Computed values

## InAlTeO$_{6}$ (space group P-31c)
r2SCAN results
energy offset between the first and second valence bands: 0.00 eV

## Na3Li2AgCl6 (space group C2/m)
r2SCAN results
energy offset between the first and second valence bands: 0.02 eV

## K$_{2}$Pt(NO$_{2}$)$_{4}$Cl$_{2}$ (space group P2$_{1}$/c)
r2SCAN results
energy offset between the first and second valence bands: 0.00 eV

## K2ThSe3 (space group C2/m)
r2SCAN+rVV10 results
energy offset between the first and second valence bands: 0.00 eV

## ordered CaTe$_{0.5}$S$_{0.5}$ (space group P6$_{3}$/mmc)
r2SCAN+rVV10 results
energy offset between the first and second valence bands: 0.00 eV

## RbTl$_{2}$ClF$_{2}$ (space group P2$_{1}$/m)
r2SCAN+rVV10 results
energy offset between the first and second valence bands: 0.40 eV

## ordered CuBr$_{0.5}$Cl$_{0.5}$ (space group I-42d)
r2SCAN results
energy offset between the first and second valence bands: 0.00 eV

## Rb$_{2}$(O$_{2}$)F$_{6}$ (space group P1)
r2SCAN results
energy offset between the first and second valence bands: 0.30 eV

## CuTcO$_{4}$ (space group Cmcm)
r2SCAN results
energy offset between the first and second valence bands: 0.70 eV

## KAgZrTe$_{3}$ (space group P2$_{1}$/m)
r2SCAN+rVV10 results
energy offset between the first and second valence bands: 0.22 eV

## Rb$_{3}$InV$_{2}$O$_{8}$ (space group P-3m1)
r2SCAN results
energy offset between the first and second valence bands: 0.00 eV

## Zn$_{4}$AsNI$_{2}$ (space group I-4)
r2SCAN results
energy offset between the first and second valence bands: 0.00 eV

## Sr$_{4}$HgSn$_{2}$ (space group R-3m)
r2SCAN results
energy offset between the first and second valence bands: 0.71 eV

## Ba7H12I2 (space group P-6)
r2SCAN results
energy offset between the first and second valence bands: 0.00 eV

## LiBaBiSe$_{3}$ (space group P2$_{1}$/m)
r2SCAN+rVV10 results
energy offset between the first and second valence bands: 0.19 eV

## Tm$_{6}$UO$_{12}$ (space group R-3)
r2SCAN results
energy offset between the first and second valence bands: 0.01 eV

## (H3O)ClO4 (space group P21/c)
r2SCAN+rVV10 results
energy offset between the first and second valence bands: 0.00 eV

## C$_{10}$H$_{12}$N$_{2}$O (space group P-1)
r2SCAN+rVV10 results
energy offset between the first and second valence bands: 0.02 eV

## C10H9ClN4OS (space group P-1)
r2SCAN+rVV10 results
energy offset between the first and second valence bands: 0.00 eV

## Mg$_{2}$MoO$_{4}$(SeO$_{3}$) (space group P2$_{1}$)
r2SCAN results
energy offset between the first and second valence bands: 0.05 eV

## K$_{3}$HTe (space group Pm-3m)
r2SCAN+rVV10 results
energy offset between the first and second valence bands: 0.00 eV

## C$_{19}$H$_{18}$ClNO (space group P-1)
r2SCAN+rVV10 results
energy offset between the first and second valence bands: 0.05 eV

## BaBi$_{2}$Te$_{4}$ (space group Cmcm)
r2SCAN+rVV10 results
energy offset between the first and second valence bands: 0.00 eV

## TlH$_{2}$PO$_{4}$ (thallous dihydrogen phosphate) (space group P-1)
r2SCAN results
energy offset between the first and second valence bands: 0.00 eV

## PbTaNbO$_{6}$ (space group P-31c)
r2SCAN results
energy offset between the first and second valence bands: 1.07 eV

## NdBi(PO$_{4}$)$_{2}$ (space group I-4m2)
r2SCAN results
energy offset between the first and second valence bands: 0.28 eV

## K$_{4}$Rh$_{3}$IrS$_{8}$ (space group R-3m)
r2SCAN results
energy offset between the first and second valence bands: 0.13 eV

## Cu$_{2}$HgSiSe$_{3}$S (space group Cm)
r2SCAN results
energy offset between the first and second valence bands: 0.01 eV

## K$_{2}$NdErSe$_{4}$ (space group P2/m)
r2SCAN+rVV10 results
energy offset between the first and second valence bands: 0.00 eV

## CsAlSi$_{3}$O$_{8}$ (space group P-1)
r2SCAN results
energy offset between the first and second valence bands: 0.09 eV

## SrBiBS$_{4}$ (space group P2$_{1}$/m)
r2SCAN results
energy offset between the first and second valence bands: 0.18 eV

## RbBaInP2 (space group C2/m)
r2SCAN+rVV10 results
energy offset between the first and second valence bands: 0.06 eV